Simulation summary

Al$_{2}$O$_{3}$/GaAs(001) stack (Ga-terminated substrate), O atom (bonded to 4 Al at 1.82 to 1.94 Å; 5.8 Å into the amorphous Al2O3 from the interface) in a stack
functional: r2SCAN ΔSCF on HSE06 geometries
remark: atoms' shifts narrowly missed their lab check; one small model of the interface
core-level shift (CLS) of O 1s from its mean binding energy at interior sites of the amorphous Al$_{2}$O$_{3}$: 0.62 eV